bare rutile SnO2(110), ordered monolayer of the carboxylic acid C13H26O2 (R-COOH → RCOO* + H*, R = dodecyl, H* on a surface anion), 4.66 molecules per nm², 2 per cell / optB88-vdW on rev-vdW-DF2 geometries (remark: this kind of calculation missed its lab check; sensitive to the slab's thickness; such changes were mostly too negative; not every molecule is bonded to the surface; protons moved, so the layer isn't quite the equation's product) / coating-induced vacuum level shift without band bending: -2.12 eV
bare Co(0001) substrate, ordered monolayer of the alcohol C10H5F17O (R-OH → RO* + ½ H2, R = 1H,1H,2H,2H-perfluorodecyl), 2.72 molecules per square nanometre, with 1 in the computational cell / optB88-vdW on rev-vdW-DF2 geometries (remark: this kind of calculation missed its lab check; such changes were mostly too negative; noisy by about 0.05 eV) / overlayer-induced change in work function ΔW: -0.73 eV
bare Ag(111) substrate, ordered monolayer of the phosphonic acid C6H6F9O3P (R-PO(OH)2 → RPO3H* + ½ H2, R = 1H,1H,2H,2H-perfluorohexyl), 3.47 molecules per square nanometre, with 1 in the computational cell / optB88-vdW on rev-vdW-DF2 geometries (remark: this kind of calculation missed its lab check; such changes were mostly too negative; noisy by about 0.05 eV) / overlayer-induced change in work function ΔW: 1.22 eV
bare Pt(111) substrate, ordered monolayer of the thiol C12H23F3S (R-SH → RS* + ½ H2, R = 12,12,12-trifluorododecyl), 4.28 molecules per square nanometre, with 2 in the computational cell / rev-vdW-DF2 (remark: this kind of calculation missed its lab check; such changes were mostly too negative) / overlayer-induced change in work function ΔW: -0.50 eV
bare Al(111) substrate, ordered monolayer of the carboxylic acid C12H22O2 (R-COOH → RCOO* + ½ H2, R = undec-10-enyl), 3.63 molecules per square nanometre, with 1 in the computational cell / BEEF-vdW on rev-vdW-DF2 geometries (remark: this kind of calculation missed its lab check; such changes were mostly too negative; a thicker slab binds a little more weakly) / overlayer-induced change in work function ΔW: -1.23 eV
bare MgO(100), ordered monolayer of the phosphonic acid C12H27O3P (R-PO(OH)2 → RPO3H* + H*, R = dodecyl, H* on a surface anion), 3.79 molecules per nm², 1 per cell / optB88-vdW on rev-vdW-DF2 geometries (remark: this kind of calculation missed its lab check; such changes were mostly too negative) / coating-induced vacuum level shift without band bending: 0.98 eV
hydroxylated monoclinic-phase ZrO2 (-111), bridging OH density 4.5 per nm², ordered monolayer of the silanetriol C8H20O3Si (O-H* + R-Si(OH)3 → O-Si(OH)2R* + H2O, R = octyl), 2.25 molecules per square nanometre, with 1 in the computational cell / optB88-vdW on rev-vdW-DF2 geometries (remark: this kind of calculation missed its lab check; such changes were mostly too negative; the silanes aren't cross-linked; protons moved, so the layer isn't quite the equation's product; includes a rearrangement of the surface) / coating-induced vacuum level shift without band bending: -0.62 eV
bare tetragonal SrTiO3(001), TiO2-ended, ordered monolayer of the thiol C4H10S (R-SH → RS* + H*, R = butyl, H* on a surface anion), 3.3 molecules per square nanometre, with 1 in the computational cell / r2SCAN+rVV10 on rev-vdW-DF2 geometries (remark: this kind of calculation missed its lab check; such changes were mostly too negative) / coating-induced vacuum level shift without band bending: 0.42 eV
unfunctionalized ZrN(100), ordered monolayer of the carboxylic acid C11H5F17O2 (R-COOH → RCOO* + ½ H2, R = 1H,1H,2H,2H-perfluorodecyl), 3.18 molecules per square nanometre, with 2 in the computational cell / optB88-vdW on rev-vdW-DF2 geometries (remark: this kind of calculation missed its lab check; such changes were mostly too negative; noisy by about 0.05 eV) / overlayer-induced change in work function ΔW: 1.19 eV
bare Ta(110) substrate, ordered monolayer of the sulfonic acid C4H10O3S (R-SO3H → RSO3* + ½ H2, R = butyl), 5.21 molecules per square nanometre, with 2 in the computational cell / optB88-vdW on rev-vdW-DF2 geometries (remark: this kind of calculation missed its lab check; such changes were mostly too negative; noisy by about 0.05 eV) / overlayer-induced change in work function ΔW: -2.65 eV
bare Au(111) substrate, ordered monolayer of the carboxylic acid C12H24O2 (R-COOH → RCOO* + ½ H2, R = undecyl), 3.92 molecules per square nanometre, with 2 in the computational cell / r2SCAN+rVV10 on rev-vdW-DF2 geometries (remark: this kind of calculation missed its lab check; such changes were mostly too negative; without the herringbone reconstruction) / overlayer-induced change in work function ΔW: -0.55 eV
bare Rh(111) substrate, ordered monolayer of the thiol C12H23F3S (R-SH → RS* + ½ H2, R = 12,12,12-trifluorododecyl), 3.22 molecules per square nanometre, with 1 in the computational cell / rev-vdW-DF2 (remark: this kind of calculation missed its lab check; such changes were mostly too negative) / overlayer-induced change in work function ΔW: -0.27 eV
bare GaN(10-10), ordered monolayer of the carboxylic acid C7H6O2 (R-COOH → RCOO* + H*, R = phenyl, H* on a surface anion), 2.43 molecules per nm², 2 per cell / r2SCAN+rVV10 on rev-vdW-DF2 geometries (remark: this kind of calculation missed its lab check; such changes were mostly too negative) / coating-induced vacuum level shift without band bending: -1.31 eV
bare Nb(110) substrate, ordered monolayer of the carboxylic acid C9H18O2 (R-COOH → RCOO* + ½ H2, R = octyl), 3.72 molecules per square nanometre, with 2 in the computational cell / optB88-vdW on rev-vdW-DF2 geometries (remark: this kind of calculation missed its lab check; such changes were mostly too negative; noisy by about 0.05 eV; a carboxylate has bent over, and binds through its carbon too) / overlayer-induced change in work function ΔW: -0.97 eV
bare Cu(110), ordered monolayer of the carboxylic acid C9H18O2 (R-COOH → RCOO* + ½ H2, R = octyl), 4.46 molecules per nm², 2 per cell / BEEF-vdW on rev-vdW-DF2 geometries (remark: this kind of calculation missed its lab check; such changes were mostly too negative; a thicker slab binds a little more weakly) / overlayer-induced change in work function ΔW: -0.13 eV
bare hexagonal La2O3(0001), ordered monolayer of the phosphonic acid C8H19O3P (R-PO(OH)2 → RPO3H* + H*, R = octyl, H* on a surface anion), 3.74 molecules per square nanometre, with 2 in the computational cell / rev-vdW-DF2 (remark: this kind of calculation missed its lab check; such changes were mostly too negative; protons moved, so the layer isn't quite the equation's product; includes a rearrangement of the surface) / coating-induced vacuum level shift without band bending: -0.81 eV